Simulation summary

According to HSE06 (partly with r2SCAN force constants) + T-matrix and Boltzmann transport, a K-for-C substitution (K_C) in 3C-SiC (charge +3, no free-carrier scattering, 1e20 defects/cm³) (remark: the same calculation in r2SCAN missed its lab check on dopants that give free carriers; may not be converged in the phonon mesh; from a small supercell, whose images affect the defect strongly) has a lattice thermal conductivity κL at 300 K in the mass-only approximation for defect scattering of 363 W/m-K.